Simulation summary

YZr4N6 (Cmcm), ion: Cu, by: interstitial, directions: 1; a learned potential (on structures that it relaxed and DFT didn't); migration barrier for interstitial Cu along the easiest path, by a learned potential: 3.86 eV
BaLa<sub>4</sub>Ag<sub>5</sub> (P4/mmm); r2SCAN meta-GGA; formation energy: -0.25 eV per atom
SrGa<sub>2</sub>Al<sub>2</sub> (I4/mmm), (103) face; r2SCAN meta-GGA; surface energy: 0.78 J/m²
Sc<sub>3</sub>MgO (Pm-3m), (211) face; r2SCAN meta-GGA; surface energy: 1.44 J/m²
Ca2Mo3O8 (P-1); r2SCAN+U; calculated band gap: 1.54 eV
Tl<sub>2</sub>MnCl<sub>4</sub> (I4/mmm), (107) face; r2SCAN+rVV10; surface energy: 0.32 J/m²
HgCdO<sub>2</sub> (C2/m), neutral vacancy on the oxygen sublattice; r2SCAN meta-GGA; change of the net moment by a vacancy: 0.00 μB
NaPb<sub>4</sub>Se<sub>5</sub> (Immm); r2SCAN+rVV10; volume: 27.7 Å³ per atom
InAlO<sub>3</sub> (P6<sub>3</sub>/mmc); an optimally tuned hybrid with spin-orbit coupling; calculated band gap: 5.27 eV
TiSnO<sub>4</sub> (P-42<sub>1</sub>m); r2SCAN meta-GGA; electronic permittivity by r2SCAN: 5.36
SrAu<sub>5</sub>In (I-4m2); r2SCAN meta-GGA; volume: 20.8 Å³ per atom
Fe<sub>2</sub>Pt<sub>3</sub>Al (Cmmm); r2SCAN meta-GGA; magnetic moment: 1.19 μB per atom